First-principles data

Formula; Case; Theory; Remark; Result
Ti-doped antipolar orthorhombic Pbca Hf0.5Zr0.5O2 with 6.25% of the cation sites occupied by Ti; epitaxially strained to the (001) plane of the polar phase at -2% biaxial strain, in its own lowest-energy orientation, single Hf15Zr15Ti2O64 SQS; r²SCAN+rVV10; -; "effective coordination number around Ti 6.3; average bond length of Ti 2.041 Å; effective coordination number around Hf 6.8; average bond length of Hf 2.134 Å; effective coordination number around Zr 6.8; average bond length of Zr 2.146 Å"
reaction MoHCp(CO)3(g) + 3/4 chd(g) → Mo(s) + 3/4 C6H6(g) + CpH(g) + 3/8 CH2CHCCH(g) + 3/2 CO2(g); chd: 1,3-cyclohexadiene; RPBE//rev-vdW-DF2; this method missed its lab check, putting depositions too far uphill; "E_elec(products) − E_elec(reactants) -0.18 eV; thermodynamic driving force as ΔG of reaction at 200 °C, each gas at 1 bar -1.33 eV; thermodynamic driving force as ΔG of reaction at 300 °C, each gas at 1 bar -1.57 eV; thermodynamic driving force as ΔG of reaction at 400 °C, each gas at 1 bar -1.80 eV"